DFT results

Cr3FeCo4 (Fmm2) | r²SCAN | average DOS within approximately ±0.4 eV of the Fermi level 0.970 states/eV per atom
NbMoSe4 (R3m), at 2 GPa | BEEF-vdW | average DOS within approximately ±0.4 eV of the Fermi level 0.391 states/eV per atom
PI5 (P4/nmm), at 2 GPa | r²SCAN+D4 (remark: doubtful) | average DOS within approximately ±0.4 eV of the Fermi level 0.588 states/eV per atom
Mn2Co3Pt4Ni3 (P2/m), +4.5% biaxial strain in the (001) plane | r²SCAN | average DOS within approximately ±0.4 eV of the Fermi level 0.814 states/eV per atom | spin polarization P close to the Fermi level -56.27 % | largest atomic spin magnetic moment 3.725 μ_B
Fe6AlGaSi4 (P6/mmm) | r²SCAN+rVV10 | average DOS within approximately ±0.4 eV of the Fermi level 0.431 states/eV per atom | spin polarization P close to the Fermi level -32.13 % | largest atomic spin magnetic moment 1.846 μ_B
Rh4Ni3PtGe4 (P-43m), at 3 GPa | r²SCAN+SOC | average DOS within approximately ±0.4 eV of the Fermi level 0.432 states/eV per atom
CrSn2 (Fddd) | r²SCAN | average DOS within approximately ±0.4 eV of the Fermi level 0.700 states/eV per atom
W3Ti2Si2C7 (R3m), +2% uniaxial strain along [0001] | r²SCAN-L | average DOS within approximately ±0.4 eV of the Fermi level 0.408 states/eV per atom